Calculated properties

Within rev-vdW-DF2, CH3O coadsorbed with EtCp on Ru(0001) (EtCp preadsorbed at 1.9 nm⁻²) (A = 1.59 nm²) is found to have a shortest bond from adsorbate O to surface Ru of 2.19 Å, a C-H bond length within the adsorbate of 1.10 Å and a C-O bond length within the adsorbate of 1.42 Å.